WC predicts that Ti3Pt4Bi4 (space group I-42m) has a calculated smallest direct gap of 0.864 eV.